DFT results

1. LaAgOSe (P4/nmm), neutral vacancy on the Ag sublattice, 32 atoms per supercell, pure elements as reference: r2SCAN meta-GGA E_form 0.74 eV
2. AgGaSeTe (I212121), P substituting for Te, 1 in 8: HSE06 hybrid DFT calculated widest DOS gap near the Fermi level EF 1.209 eV, calculated energy separation between the highest filled and lowest empty states 0.000 eV
3. cesium tin mercury telluride (Cs2SnHg2Te4) (C2/m): HSE06 hybrid DFT cell volume per atom 38.9 A^3/atom
4. Sc-Pt-Ni-Au compound Sc4PtNi2Au (R-3m), (11-20) surface plane, 6.8 Å slab: DFT (PBEsol) electronic DOS in a window of about ±0.2 eV centered on the Fermi energy 0.653 states/eV per atom
5. Ca-Pt-Zn compound CaPtZn2 (R3m): DFT (PBEsol) θD^el 248.9 K
6. K2NiF4-type dicalcium silicate, Lu substituting for Ca, 1/10 substitution: r2SCAN meta-GGA calculated widest DOS gap near the Fermi level EF 4.663 eV, calculated energy separation between the highest filled and lowest empty states 0.000 eV
7. yttrium boride (YB) (Cmcm), neutral H interstitial, 36-atom supercell, B-rich conditions: PET-MAD-S 1.6 (machine-learned potential) E_form -0.99 eV
8. tsumoite (bismuth monotelluride), Sr substituting for Bi (site 3 of 3), 1/18 substitution: r²SCAN+D3(BJ) lattice parameter a 4.413 angstrom, c lattice constant 24.83 angstrom, average bond length at the dopant site (3 nearest neighbors) 3.338 angstrom, relative change in volume per atom 0.642 %
9. Mg-Au-In compound Mg4Au3In (R-3m), (10-10) surface plane, 6.8 Å slab: HSE06 hybrid DFT calculated energy gap 0.00 eV
10. Hf4Ti3C2N5 (R3m): PET-OMat-S (machine-learned potential) formation energy from the elements -1.57 eV/atom
11. barium antimonide (BaSb3) (C2/m): N12 electronic DOS in a window of about ±0.4 eV centered on the Fermi energy 0.238 states/eV per atom
12. VMoGe4 (Cmmm): RPA@r²SCAN enthalpy of mixing ΔH_mix from the I4/mmm end members MoGe2 and VGe2 10.36 meV/atom
13. Co-Pt compound CoPt2 (P-62m): DFT (PBEsol) (remark: doubtful: the average over energy may be far from the value at the Fermi level itself, and can even change the other way) spin polarization P close to the Fermi level -50.36 %
14. Mg-Zr-Ti compound Mg2Zr2Ti (I4/mmm): r2SCAN meta-GGA electronic DOS in a window of about ±0.2 eV centered on the Fermi energy 0.604 states/eV per atom
15. ordered W0.25Mo0.75SeTe (Cm), ultrathin sheet, layer count 2: HSE06+D3 (remark: doubtful) E_vac − E_CBM 4.62 eV
16. KNa2SbCl6 (R3), neutral vacancy on the Cl sublattice (4-fold site), 30 atoms per supercell, pure elements as reference: r2SCAN meta-GGA (remark: doubtful: it includes the strain energy of another functional's geometry) E_form 2.80 eV